{"formula": "gas-phase ion-pair formation e⁻ + NEtMe → NEt⁺ (rearranged) + CH3⁻ + e⁻", "case": "parent molecule: ethylmethylaminyl radical", "xc": "ωB97M-V//ωB97X-D3(BJ)", "remark": "not checked against measurements", "thermochemical threshold energy at 0 K [eV]": 9.97}
{"formula": "the gas-phase dissociative ionization e⁻ + InI3 → InI2⁺ + I + 2 e⁻", "xc": "r²SCAN-D4//ωB97X-D3(BJ)", "remark": "not checked against measurements", "thermochemical threshold energy at 0 K [eV]": 9.98}